Calculated properties

Ga<sub>3</sub>AlIn<sub>2</sub>Se<sub>6</sub> (space group P-1, #2), P-1 ordering, 20% unlike pairs; r2SCAN+D3(BJ) (remark: doubtful: it includes the strain energy of another functional's geometry); ΔE relative to the Cm configuration 8.094 meV per atom
NiPdRu<sub>2</sub>SiGe<sub>3</sub> (space group Pm, #6); N12 (remark: doubtful: it includes the strain energy of another functional's geometry); ΔE relative to the Cm configuration 1.665 meV per atom
SnSr<sub>2</sub>Ba<sub>2</sub>S<sub>5</sub> (space group P1, #1), P1 ordering, 44% unlike pairs; ωB97X (remark: doubtful: it includes the strain energy of another functional's geometry); ΔE relative to the Cm configuration -18.79 meV per atom
Cu2CdSnSe3Te (space group Amm2); r2SCAN0 (remark: doubtful: it includes the strain energy of another functional's geometry); ΔE relative to the Cm configuration 7.553 meV per atom
AlAgSeSO<sub>8</sub> (space group C2/m, #12), C2/m ordering, 100% unlike pairs; BEEF-vdW (remark: doubtful: it includes the strain energy of another functional's geometry); ΔE relative to the Cm configuration -3.409 meV per atom
InCdAg<sub>3</sub>Au<sub>4</sub> (space group P-1, #2), P-1 ordering, 67% unlike pairs; HSE06 (remark: doubtful: it includes the strain energy of another functional's geometry); ΔE relative to the Cm configuration -0.772 meV per atom
In<sub>3</sub>AlSe<sub>4</sub> (space group Cm, #8), P1 ordering, 0% unlike pairs; HSE06+D3 (remark: doubtful: a label or description may not fit the structure that was computed); ΔE relative to the Cm configuration 4.352 meV per atom
Zn<sub>3</sub>CaO<sub>4</sub> (space group Cm, #8), P1 ordering, 46% unlike pairs; r2SCAN+rVV10 (remark: doubtful: it includes the strain energy of another functional's geometry); ΔE relative to the Cm configuration -24.42 meV per atom
Ni<sub>2</sub>CoWMoSi<sub>4</sub> (space group C2, #5), C2 ordering, 0% unlike pairs; HSE06 (remark: doubtful: it includes the strain energy of another functional's geometry); ΔE relative to the Cm configuration -1.380 meV per atom
In<sub>2</sub>AuAg<sub>3</sub>MgCa (space group R-3m, #166); LDA (remark: doubtful: it includes the strain energy of another functional's geometry); ΔE relative to the Cm configuration -0.639 meV per atom
NiPt<sub>2</sub>Ti<sub>2</sub>ZrGe<sub>3</sub> (space group Imm2, #44); HSE06; ΔE relative to the Cm configuration -8.373 meV per atom
BiSbS<sub>4</sub> (space group P-1, #2); rev-vdW-DF2; ΔE relative to the Cm configuration 3.763 meV per atom
HgMgSe<sub>2</sub> (space group Cc, #9); HSE06; ΔE relative to the Cm configuration 0.131 meV per atom
Ag2CdSnSSe3 (space group Aem2); PBEsol; ΔE relative to the Cm configuration 35.32 meV per atom
NbMoWPt2Si6 (space group P1), P1 order with 100% unlike pairs; optB88-vdW (remark: doubtful: it includes the strain energy of another functional's geometry); ΔE relative to the Cm configuration 0.822 meV per atom
Hf2NbVN4 (space group P-1), P-1 order with 60% unlike pairs; HSEsol (remark: doubtful: it includes the strain energy of another functional's geometry); ΔE relative to the Cm configuration -3.382 meV per atom
Ag<sub>2</sub>BaSiS<sub>3</sub>Se (space group Cmm2, #35); WC (remark: doubtful: it includes the strain energy of another functional's geometry); ΔE relative to the Cm configuration 1.640 meV per atom
InCdZnNaS<sub>4</sub> (space group P1, #1), P1 ordering, 60% unlike pairs; r²SCAN; ΔE relative to the Cm configuration 12.17 meV per atom
Y<sub>2</sub>SrBaO<sub>5</sub> (space group P-1, #2), P-1 ordering, 0% unlike pairs; SevenNet-l3i5+D3(BJ) (machine-learned potential); ΔE relative to the Cm configuration -5.998 meV per atom
BeZnSe2 (space group Cc); M06-SX (remark: doubtful: it includes the strain energy of another functional's geometry); ΔE relative to the Cm configuration -0.013 meV per atom
Pt10NiPd (space group C2/m); PBEsol (remark: doubtful: the cells may differ in a second way, such as a distortion that only some of them made, so their differences needn't come from the stated change); ΔE relative to the Cm configuration -34.53 meV per atom
Ag2HgSnS3Se (space group P1); SevenNet-0 (machine-learned potential); ΔE relative to the Cm configuration 0.080 meV per atom